Calculated properties

formula  space group  method  result  lab value
HgZnBe2Te4  I-4  DFT-HSE06  theoretical direct band gap 2.23 eV; theoretical SOC-corrected band gap 1.84 eV  -
cubic K₄HgGa₁₂Sb₄P₆  I4̄3m  DFT-HSE06  theoretical direct band gap 1.75 eV  -
cubic Ca₃PbSe₄  Pm3̄m  DFT-HSE06  theoretical direct band gap 1.43 eV  -
hexagonal ZrBr₂ (zirconium(II) bromide)  P6₃/mmc  HSE06+D3  theoretical direct band gap 1.90 eV; theoretical SOC-corrected band gap 1.00 eV; density 5.94 g/cm3; energy above the lowest-energy combination of other phases -88 meV atom⁻¹  ZrBr2 (phase not stated): density = 5 g/cm³
orthorhombic Cs₂NiTe₂  Cmmm  DFT-HSE06  theoretical direct band gap 2.18 eV  -
KBa2SnSbH2(CN2)  P3m1  r2SCAN+rVV10  theoretical direct band gap 1.59 eV  -
Y4C3  I-43d  DFT-HSE06  theoretical direct band gap 1.15 eV; density 5.35 g/cm3; energy above the lowest-energy combination of other phases 61 meV atom⁻¹  -
tetragonal SiS₂ (silicon(IV) sulfide)  P4̄m2  DFT-HSE06  theoretical direct band gap 3.07 eV  -